PBEsol predicts that a W substitutional on Hf (W_Hf) (site 3 of 3) in C2 Hf5 N3 (space group No. 12) (with 20% tungsten) has a density of states within about 0.4 eV of the Fermi level of 0.279 states/eV per atom. LDA gives a Br substitutional on S (Br_S) (site 1 of 4) in Nb1 S4 Ta1 (space group No. 164) (with 4.17% bromine) a density of states within about 0.4 eV of the Fermi level of 0.487 states/eV per atom. optB88-vdW predicts that a Cd substitutional (Cd_Zn) in hcp Zn (space group No. 194) (1-in-36 replacement) has a density of states within about 0.4 eV of the Fermi level of 0.238 states/eV per atom. PBEsol predicts that As1 Mg6 P2 Sb1 (space group No. 12) has a density of states within about 0.4 eV of the Fermi level of 0.125 states/eV per atom. LDA gives neutral antisite C on the Ge sublattice (C_Ge) (site 1 of 2) in C1 Ge1 Si2 (space group No. 160) (32 atoms per supercell) a density of states within about 0.4 eV of the Fermi level of 0.200 states/eV per atom. PBE gives a Cd substitutional on In (Cd_In) in Bi2 Ga1 In1 (space group No. 166) (1-in-7 replacement) a density of states within about 0.4 eV of the Fermi level of 0.583 states/eV per atom. LDA gives a neutral Fe-on-Al antisite in L12 AlFe3 (space group Pm-3m) (32-atom cell) a density of states within about 0.4 eV of the Fermi level of 0.765 states/eV per atom, a spin polarisation near the Fermi level of -43.08 %, a net spin moment of the cell of 58.77 μB and a largest spin moment on one atom of 2.683 μB. LDA predicts that Ca3Au (space group Pnma) has a density of states within about 0.4 eV of the Fermi level of 0.859 states/eV per atom. PBEsol gives a Nb substitutional on Zr (Nb_Zr) in Co1 Si2 Ti1 Zr1 (space group No. 119) (1-in-5 replacement) a density of states within about 0.4 eV of the Fermi level of 0.889 states/eV per atom, a spin polarisation near the Fermi level of 16.15 %, a net spin moment of the cell of 5.198 μB and a largest spin moment on one atom of 0.637 μB. r2SCAN predicts that NiSbS (space group P213) has a density of states within about 0.4 eV of the Fermi level of 0.442 states/eV per atom. PBE gives an Ag substitutional on Ti (Ag_Ti) (next to 4 Ge, 2 Si and 6 Ti) in Ge1 Si1 Ti1 V1 (space group No. 25) (1-in-8 replacement) a density of states within about 0.4 eV of the Fermi level of 0.767 states/eV per atom. PBEsol predicts that a neutral In vacancy (V_In) in Au1 In1 Sb2 (space group No. 156) (36 atoms per supercell) has a density of states within about 0.4 eV of the Fermi level of 0.565 states/eV per atom.